[r2SCAN+U] rhombohedral IrNiSr3O6 (R-3c): mean Sr on-site force constant = 118 N/m, mean Ni on-site force constant = 97 N/m, mean Ir on-site force constant = 656 N/m, mean O on-site force constant = 159 N/m
[r2SCAN+U] trigonal MnSrSbO6 (P312): mean Sr on-site force constant = 78 N/m, mean Mn on-site force constant = 335 N/m, mean Sb on-site force constant = 402 N/m, mean O on-site force constant = 196 N/m
[DFT-r2SCAN] half-Heusler PtGdSb: mean Gd on-site force constant = 155 N/m, mean Pt on-site force constant = 94 N/m, mean Sb on-site force constant = 123 N/m
[DFT-r2SCAN] Sc3Ti5N8 (R-3m): mean Sc on-site force constant = 264 N/m, mean Ti on-site force constant = 198 N/m, mean N on-site force constant = 226 N/m
[r2SCAN+rVV10] Ag6TaVS8 (P-4m2): mean Ag on-site force constant = 69 N/m, mean Ta on-site force constant = 383 N/m, mean V on-site force constant = 298 N/m, mean S on-site force constant = 150 N/m
[r2SCAN+rVV10] monoclinic BiKGeS4 (P2_1/c): mean K on-site force constant = 25 N/m, mean Bi on-site force constant = 92 N/m, mean Ge on-site force constant = 276 N/m, mean S on-site force constant = 117 N/m
[r2SCAN+rVV10] orthorhombic K2P3 (Fmmm): mean K on-site force constant = 32 N/m, mean P on-site force constant = 159 N/m
[r2SCAN+rVV10] monoclinic CaB2N2H10 (C2): mean Ca on-site force constant = 104 N/m, mean B on-site force constant = 495 N/m, mean N on-site force constant = 684 N/m, mean H on-site force constant = 191 N/m
[DFT-r2SCAN] monoclinic TiGa4O8 (C2/m): mean Ga on-site force constant = 323 N/m, mean Ti on-site force constant = 324 N/m, mean O on-site force constant = 251 N/m
[DFT-r2SCAN] monoclinic ScCuSeS (C2/m): mean Cu on-site force constant = 62 N/m, mean Sc on-site force constant = 119 N/m, mean Se on-site force constant = 123 N/m, mean S on-site force constant = 135 N/m
[r2SCAN+rVV10] Cd2Ge2As3P (C2): mean Cd on-site force constant = 95 N/m, mean Ge on-site force constant = 187 N/m, mean As on-site force constant = 162 N/m, mean P on-site force constant = 170 N/m
[r2SCAN+U] tetragonal Mn5Sr5O13 (P4/m): mean Sr on-site force constant = 119 N/m, mean Mn on-site force constant = 334 N/m, mean O on-site force constant = 167 N/m
[DFT-r2SCAN] monoclinic fergusonite-type NbHoO4: mean Ho on-site force constant = 220 N/m, mean Nb on-site force constant = 600 N/m, mean O on-site force constant = 226 N/m
[DFT-r2SCAN] hexagonal perovskite Ta4Ba5O15: mean Ba on-site force constant = 113 N/m, mean Ta on-site force constant = 545 N/m, mean O on-site force constant = 198 N/m
[DFT-r2SCAN] monoclinic Ir2Y5O12 (C2/m): mean Y on-site force constant = 201 N/m, mean Ir on-site force constant = 647 N/m, mean O on-site force constant = 185 N/m
[DFT-r2SCAN] tetragonal Na2KBN2 (I4/mmm): mean K on-site force constant = 34 N/m, mean Na on-site force constant = 64 N/m, mean B on-site force constant = 570 N/m, mean N on-site force constant = 323 N/m